DFT results

formula, symmetry, system, theory, remark, result
an O vacancy near the interface of amorphous Al2O3 on β-Ga2O3(-201), -, "3.1 Å into the amorphous Al2O3 from interface 1, at a site bonded to 3 Al", r2SCAN, one site in one model; one charge is only metastable; a lower structure may be missing; the same calculation in HSE06 missed its lab check, transition level above valence band of β-Ga2O3 (+2/+1) 4.22 eV; transition level above valence band of β-Ga2O3 (+2/0) 3.85 eV
zinc-blende GaAs, F-43m, "Ar migration by the interstitial mechanism, path: the lowest for long-range travel, charge 0", r2SCAN, this method missed its lab check, lowest principal value of the saddle's elastic dipole less the ground state's orientation average (positive if it expands the crystal) -3.0 eV; middle principal value of the saddle's elastic dipole less the ground state's orientation average (positive if it expands the crystal) -1.2 eV; highest principal value of the saddle's elastic dipole less the ground state's orientation average (positive if it expands the crystal) 10.7 eV
amorphous SiO₂ film surface carrying 4.1 fluorine atoms per nm², -, "etch step (*O)3SiF + Cl(g) → (*O)2SiClF + *O• (Cl• breaking the Si-O back bond, from the Si side), site with one Si atom initially bonded to one F (1.56 Å) and three O (1.61, 1.62, 1.63 Å), 1.45 nm² surface cell", transition-state theory on HSE06-D3(BJ)//r2SCAN+rVV10, "this method missed its lab check on barriers; one patch of a glass that a learned potential made; one site of one small amorphous model; semilocal DFT tends to lower or remove radicals' barriers; the surface is metastable, as it has a lower form", "log10 of the rate constant of crossing the barrier in s⁻¹ (from the adsorbed state, 25 °C) -8.1; log10 of the rate constant of crossing the barrier in s⁻¹ (from the adsorbed state, 250 °C) 0.6; log10 of the rate constant of crossing the barrier in s⁻¹ (from the adsorbed state, 600 °C) 5.3"
monoclinic IGZO (InGaZnO₄), "P2/m, No. 10", "W substitutional on In complexed with a Li substitutional on Zn, Ga and Zn ordered in rows, charge 0, spin 1, on the In site with 6 O at a mean 2.19 Å, about C1 symmetry, nucleus: Li with 4 O at 1.96 to 2.05 Å, part of the defect, 3.51 Å from the atom with the most spin", PBEsol on HSE06 geometries, sensitive to the k-mesh, isotropic ⁷Li hyperfine coupling a -0.04 MHz; axial ⁷Li hyperfine coupling b (A∥ = a + 2b) 0.59 MHz; quadrupole coupling eQVzz/h of ⁷Li -0.07 MHz; net spin on the atom (in its Voronoi cell) 0.001 electrons
exchange reaction TiHCl₃(g) + BH₃(g) → TiH₂Cl₂(g) + BH₂Cl(g), -, -, collision-limit rate theory on r2SCAN-D4//ωB97X-D3(BJ), "not checked against measurements; no saddle was found, and the real rate may be far lower; the pair may be trapped as a complex", "log10 of an upper bound on the rate constant in cm³ molecule⁻¹ s⁻¹ (100 °C, high-pressure limit) -23.1; log10 of an upper bound on the rate constant in cm³ molecule⁻¹ s⁻¹ (200 °C, high-pressure limit) -19.9; log10 of an upper bound on the rate constant in cm³ molecule⁻¹ s⁻¹ (300 °C, high-pressure limit) -17.9; log10 of an upper bound on the rate constant in cm³ molecule⁻¹ s⁻¹ (400 °C, high-pressure limit) -16.4"
(110) surface of MgF₂, -, "ligand transfer F* + AlCl(CH3)2 → CH3* + AlFCl(CH3), which hands CH3 to a top Mg atom (originally bonded to 5 F; already with 1 CH3 in place of as many F), 1.58 nm² supercell", r2SCAN+rVV10, -, zero-point correction to the adsorption energy before reaction 0.03 eV
"Ge(110), with one H on each top Ge atom", -, "etch step (*Ge)(*GeH)2Ge(NH2) + HCl(g) → (*Ge)(*GeH)GeCl(NH2) + *GeH2 (HCl breaking the Ge-Ge chain bond), 1.36 nm² cell", transition-state theory on rev-vdW-DF2//r2SCAN+rVV10, r2SCAN+rVV10 missed its lab check on barriers; a higher saddle may lie on the way, "log10 of the rate of crossing the barrier in s⁻¹ (from the gas at 1 Torr, per free site, 25 °C) -18.8; log10 of the rate of crossing the barrier in s⁻¹ (from the gas at 1 Torr, per free site, 250 °C) -9.6; log10 of the rate of crossing the barrier in s⁻¹ (from the gas at 1 Torr, per free site, 600 °C) -4.5"
CuI adsorbed on Al/Cu-terminated θ-CuAl2(101), -, -, rev-vdW-DF2, this method missed its lab check on binding energies, harmonic free energy of adsorption at 10 Pa (200 °C) -2.08 eV; harmonic free energy of adsorption at 10 Pa (300 °C) -1.84 eV; harmonic free energy of adsorption at 10 Pa (400 °C) -1.61 eV
amorphous Ga-Zn oxide (Ga:Zn = 5:1), -, "Ga atom (bonded to 4 O at 1.83 to 1.90 Å) (the lower in coupling of 2 such), defect-free, quenched sample 3", r2SCAN with semicore states, such values missed their lab check; a learned potential made the glass, quadrupole coupling C_Q of ⁷¹Ga 13.9 MHz
beta-gallium oxide, -, "Ga interstitial complexed with a Ca substitutional on Ga, charge +1, spin 1/2, on the Ga site with 6 O at a mean 2.00 Å, about C1 symmetry, nucleus: Ca with 6 O at 2.16 to 2.30 Å, part of the defect, 5.9 Å from the atom with the most spin", r2SCAN on HSE06 geometries, this charge is never the stable one, quadrupole coupling eQVzz/h of ⁴³Ca -3.11 MHz; net spin on the atom (in its Voronoi cell) 0.000 electrons
the reaction SiCH3* + H* → CH4* + Si* on W(110), -, -, harmonic transition-state theory on RPBE//rev-vdW-DF2, "only an estimate, as no saddle converged", "log10 of the forward rate constant in s⁻¹ (200 °C, per site at unit coverages) -7.1; log10 of the forward rate constant in s⁻¹ (300 °C, per site at unit coverages) -3.7; log10 of the forward rate constant in s⁻¹ (400 °C, per site at unit coverages) -1.2; log10 of the backward rate constant in s⁻¹ (300 °C, per site at unit coverages) 1.4"
"TiN(111), with a full layer of NH in the places of the next N", -, "C atom (in C9H21O3Ti; bonded to 3 H and C; one of 6 alike) of the adsorbed product of the step N-H* + Ti(OiPr)4 → N-Ti(OiPr)3* + iPrOH, coverage 1.08 per nm²", r2SCAN on r2SCAN+rVV10 geometries, an idealized termination; the product may have lower forms; the hole is probably overscreened in this small cell, "Bader charge of C (with the core hole, counting its charge) -1.12 e; adsorbate's gain of Bader electrons with the core hole (which overstates the charge transfer) 0.60"
reaction Ir(EtCp)(chd)* + O* → Ir(chd)* + cyclo[C(CH2CH3)(O)CHCHCHCH]* on Ir(211), -, "chd: 1,3-cyclohexadiene", harmonic transition-state theory on rev-vdW-DF2, "this method missed its lab check on barriers; a much lower path may exist; only an estimate, as no saddle converged", "log10 of the backward rate constant in s⁻¹ (300 °C, per site at unit coverages) -24.2"
bixbyite yttrium oxide, -, "Y vacancy defect complexed with a N substitutional on O, Q = 0, S = 1, Y site, CN 6, avg. d(Y–O) = 2.28 Å, ~C1", DD-PBE0 on HSE06 geometries, -, net spin on all the N atoms 1.35 electrons; net spin on all the O atoms 0.60 electrons; net spin on all the Y atoms 0.06 electrons
substitutional Cl on the O site in amorphous Ga-Zn-O (Ga:Zn = 1:5), -, average over sites, r2SCAN, a learned potential made the glass; not checked against measurements, "Fermi level, counted upwards from the conduction band minimum, at which the ion takes two electrons and parts into a neutral O vacancy and a distant ion (charge +1) 0.41 eV"
missing Si atom near the SiO₂/4H-SiC(11̄00) interface, -, "distance to interface 2: 3.8 Å, within 4H-SiC, site coordination: 4 C", HSE06, one site in one model; shallow levels aren't counted; the defect moves or rebonds away from this site, stable charge with the Fermi level at the VBM of 4H-SiC 2 e; stable charge with the Fermi level at the CBM of 4H-SiC -3 e
4H-SiC, P63mc, "Sc on Si's site next to interstitial C, 4H polytype, charge -2, spin 1/2, on the quasi-cubic site of Si, about Cs symmetry, nucleus: C with 1 C at 1.39 Å, 2 Si at 1.73 to 1.86 Å and 1 Sc at 2.11 Å, part of the defect and with the most spin, mean of 2 alike", HSE06, -, principal ¹³C hyperfine value (smallest in size) -10.5 MHz; principal ¹³C hyperfine value (middle in size) -11.6 MHz; principal ¹³C hyperfine value (largest in size) 62.8 MHz; core-polarization part of the isotropic ¹³C hyperfine coupling -27.4 MHz
wurtzite ZnO with Li on 16.7% of the cation sites and Ga on 16.7% of the cation sites, -, "stress-free, one quasi-random Zn32Li8Ga8O48 cell, single domain", r2SCAN+rVV10, not checked against measurements, "piezoelectric constant e33 1.33 C/m²; piezoelectric constant e31 -0.59 C/m²; piezoelectric constant e15 -0.51 C/m²; piezoelectric constant e31,f of a clamped film -1.25 C/m²"
SiHBr₂* → SiBr₂* + H* on the Mo/Si-terminated (110) surface of tetragonal MoSi₂, -, -, rev-vdW-DF2, not checked against measurements, reaction energy (each species adsorbed separately) -0.02 eV
amorphous In-Zn oxide (In:Zn = 1:1), -, "O atom (neighbours Zn at 1.93 Å (which has 3 O), In at 2.19 Å (6 O), In at 2.20 Å (6 O), In at 2.32 Å (5 O); 2.56 Å from the defect) at an O vacancy (charge +2; the missing O was bonded to 2 In and 2 Zn; nearest metals Zn at 2.4 Å, In at 2.5 Å, Zn at 2.7 Å, In at 2.8 Å and Zn at 2.9 Å), 1 eV broadening, energy scale calibrated to ZnO's measured peak", r2SCAN with a full core hole, not checked against measurements; a learned potential made the glass, peak cross-section of the O K-edge absorption (1st of 6 peaks) 1.03 Mb; peak cross-section of the O K-edge absorption (2nd of 6 peaks) 0.71 Mb; peak cross-section of the O K-edge absorption (3rd of 6 peaks) 0.64 Mb; peak cross-section of the O K-edge absorption (4th of 6 peaks) 0.67 Mb; peak cross-section of the O K-edge absorption (5th of 6 peaks) 0.42 Mb; peak cross-section of the O K-edge absorption (6th of 6 peaks) 0.42 Mb
bare Mo(211), -, "recoil ejection of Mo from the surface, kick along the outward normal to the Mo atom, which has 12 Mo-Mo bonds to the surface and lies 1.05 Å below the highest atom, 0.97 nm² cell at 0 K", r2SCAN+rVV10 on r2SCAN geometries, the same calculation in r2SCAN missed its lab check on differences between elements' cohesive energies, frozen-atom removal energy (to take neutral Mo far away with every atom frozen) 8.78 eV
gallium phosphide (GaP), -, "H interstitial defect complexed with a N substitutional on P, charge -1, atom: N with 4 Ga at 1.99 to 2.09 Å, part of the defect", PBEsol ΔSCF on r2SCAN geometries, such values missed their lab check; one k-point can split like atoms by about 0.3 eV, core-level N 1s binding-energy shift (relative to N on P's site at charge 0) -0.71 eV
stepped Pt(100) surface with a single Hf adatom at a close-packed step, -, -, transition-state theory on RPBE with r2SCAN+rVV10's prefactor, "the same calculation in r2SCAN+rVV10 missed its lab check on barriers; the adatom is metastable, as it's lower once it enters or rearranges the surface", rate per path of hopping along the step's foot (25 °C) 0.066 s⁻¹; rate per path of hopping along the step's foot (100 °C) 37 s⁻¹; rate per path of hopping along the step's foot (250 °C) 50000 s⁻¹; rate per path of hopping along the step's foot (400 °C) 2.7e+06 s⁻¹
cubic aluminum (Al), "Fm3̄m, No. 225", "zirconium atoms randomly occupying aluminum lattice sites, defect-to-lattice-site ratio 2.9:100", PBEsol, -, density of states at the Fermi level 0.42 states/(eV atom)